Calculated properties

| formula | symmetry | method | calculated band gap [eV] |
|---|---|---|---|
| Rb3ScAs2 | Ibam | HSE | 1.19 |
| BiInF6 | Pmc21 | HSE | 4.81 |
| Cu16SiB16S31 | P2 | r²SCAN | 0.45 |
| As2P9 | C2/c | HSE | 1.93 |